First-principles data

TaRbSBr4 in C2, #5, neutral Rb self-interstitial (Rb_i), 28-atom cell | rVV10 | total spin magnetic moment of the cell 1 Bohr magnetons | largest on-site spin moment 0.216 Bohr magnetons